Calculated properties

With rev-vdW-DF2, we obtain for the reaction Ru(EtCp)2* → Ru(EtCp)* + (EtCp)* on Ru(10-15) precovered with 5.9 O per nm² (surface cell area 1.69 nm²) (remark: the layer rearranges into a higher form than its reference, and a lower one may exist; the search may have missed a lower arrangement of the layer) a transition-state Ru–C bond length for the bond being broken of 2.97 Å, a rigid-slab imaginary frequency at the first-order saddle point, given as a positive number of 70 1/cm, a net charge on the adsorbate at the saddle point (Bader partitioning) of 0.22 e and a ΔE_ZPE‡ for the forward reaction of 0.00 eV.
With PBEsol ΔSCF on r2SCAN geometries, we obtain for an N atom (bonded to 6 Ti at 2.08 to 2.11 Å; 3.0 Å from the defect's centre; 2.1 Å into the electrode from the electrode's other outer plane) at O on N's site (4.2 Å into the electrode from the electrode's outer plane) in a stack of TiN(001)/a-HfO2/TiN(001) stack (remark: atoms' shifts narrowly missed their lab check; one small model of the interface; the stack has a lower, rebuilt form) a N 1s core-level shift relative to the same atom in the defect-free structure of 0.07 eV, an initial-state N 1s binding energy shift relative to the same atom in the defect-free structure of 0.06 eV and a final-state component of the N 1s CLS vs. the same atom in the defect-free cell of 0.01 eV.
Calculations on the etch step (*Ge)GeBr3 + HCl(g) → *GeH + GeBr3Cl(g) (HCl breaking the last Ge-Ge back bond; once the site has reacted with 2 Br2) on dimerized Ge(100)-(2×1) with one terminal Ge-Br bond per dimer atom (1.28 nm² surface cell) with HSE06-D3(BJ)//r2SCAN+rVV10 (remark: not checked against measurements; includes the strain of a crowded layer; may include the relief of strain in an etched pit; other bonds change too) yield a ΔE (separated reactants → separated products) of -1.79 eV, a reaction energy before product desorption (relative to isolated reactants) of -2.19 eV and a desorption energy of the gas-phase product of 0.40 eV.
With HSE06 hybrid DFT, we obtain for O vacancy in amorphous In–Zn–O with a cation ratio In:Zn of 1:3 (remark: a learned potential made the glass; not checked against measurements) a standard deviation among samples of the long-range migration barrier measured from the deepest site, charge +2 of 0.18 eV.
Calculations on the band of the Si-H stretch of SiH bonded to three Si (2 modes per cell) at the reacting site after the step O-H* + O-MoO2Cl* → (O)2MoO2* + HCl (earlier: MoO2Cl2 binds at O-H and loses Cl as HCl) on OH/H-terminated Si(100)-(2×1) (one of each per dimer, all OH on the same side of the dimer row) (cell area 1.2 nm²) with rev-vdW-DF2 (remark: not checked against measurements; the product may have lower forms) yield an IR intensity per cell with the field normal to the surface of 21 km/mol.
With ωB97M-V//r2SCAN+rVV10, we obtain for PH3 adsorbed on the clean α-Al2O3(1-102) surface (adsorbed without dissociation, 0.82/nm²) (remark: not checked against measurements) an E_ads (negative for stable adsorption) of -0.87 eV.
Calculations on fluorine atoms randomly occupying silicon lattice sites in TiSi (space group Pnma, no. 62) (c = 6.2/100 per lattice site, or 12% relative to Si sites only, static ions, directional average) with PBEsol + Kubo-Greenwood (remark: may be somewhat high, as the method gives the perfect crystal a resistivity too; the host has few or slow carriers, so it may be off severalfold; many defects may have changed form on relaxing) yield an electrical resistivity in the T → 0 limit of 197 micro-ohm cm and a concentration-normalised residual resistivity of the defects of 32 μΩ cm per % of sites.
Calculations on the reaction Sr* + 2 F* + Hdmae(g) → Sr vacancy + SrF(dmae)(g) + HF(g) (dmae = 2-dimethylaminoethoxide) at a top Sr atom (originally bonded to 7 F) on SrF2(111) facet (1.29 nm² surface cell) with RPBE//r2SCAN+rVV10 (remark: r2SCAN+rVV10 missed its lab check on which materials etch) yield an overall reaction energy per atom removed of 5.56 eV.